RPBE at r2SCAN's lattice predicts that a vacancy on the N sublattice neighboring Mg incorporated on the Si sublattice in beta-Si3N4 (charge +1, Cs symmetry, local vibrational mode: the 2nd highest of 2, mostly of atoms other than the defect's Mg) (remark: may lie within the host's longitudinal optical band) has a harmonic vibrational frequency of 1175 cm-1.
PBEsol predicts that the band of the antisymmetric Si-H stretch of SiH3 bonded to Si (one mode per cell) at the reacting site before the step SiH3* → SiH* + H2(g) (at two bonded surface atoms (Si-SiH3 and Si-H)) on otherwise H-covered Si(110) (1.3 nm² cell) has a harmonic frequency of 2136 cm-1.
RPBE at r2SCAN's lattice gives the O self-interstitial neighboring a H interstitial in HfZrO4 [Pc] (polar orthorhombic phase, Hf and Zr in alternate (001) planes, charge +1, at a 3-fold site of O, C1 symmetry, local vibrational mode: the highest of 4, mainly a stretch of O-H) a harmonic vibrational frequency of 3521 cm-1.
r2SCAN+rVV10 predicts that a gain peak (mostly the O-H stretch of weakly hydrogen-bonded OH bonded to Si; the lower in wavenumber of 2 such) in the infrared difference spectrum (after less before, reacting groups only, field normal to the surface, 20 cm-1 line width) of the step O-H* + HfBr4 → O-HfBr3* + HBr on hydroxylated α-cristobalite SiO2(101) (single silanols, 4.9 OH/nm²) (A_cell = 1.6 nm²) (remark: such values missed their lab check in r2SCAN+rVV10; the product may have lower forms) has a harmonic frequency of 3628 cm-1.
PBEsol gives the band of the Mo-Cl stretch of Cl bonded to Mo (one mode per cell) at the reacting site after the step MoO2Cl2 → MoOCl2* + O* on Ru(0001) (clean) (A_cell = 1.0 nm²) (remark: such values missed their lab check in r2SCAN+rVV10; the product may have lower forms) a harmonic frequency of 402 cm-1.
rev-vdW-DF2 gives the band of the rock of SiH2 bonded to Si (mixed with the wag of SiH2 bonded to Si; one mode per cell) at the reacting site after the step Si2H6(g) → Si2H5* + H* (at the two atoms of one dimer (bare Si and bare Si)) on clean Si0.75Ge0.25(001)-2×1 (A_cell = 2.4 nm²) (remark: the product may have lower forms) a harmonic frequency of 495 cm-1.
PBEsol gives the band of the rock of CH3 bonded to N (the 3rd highest in wavenumber of 3 such; 6 modes per cell) at the reacting site after the step Ge-H* + Hf(NMe2)4 → Ge-Hf(NMe2)3* + HNMe2 on Ge(100)-(2×1), with one H on each dimer atom (1.3 nm² cell) (remark: the product may have lower forms) an intensity-weighted band center in the harmonic approximation of 1038 cm-1.
PBEsol at r2SCAN's lattice predicts that S incorporated on the O sublattice neighboring Be incorporated on the Ga sublattice in monoclinic Ga2O3 (charge +3, at a 6-fold site of Ga and a 4-fold site of O, C1 but nearly Cs symmetry, local vibrational mode: the highest of 3) (remark: its lab check passed, but had no case like this; the structure may be metastable in r2SCAN) has a harmonic vibrational frequency of 896 cm-1.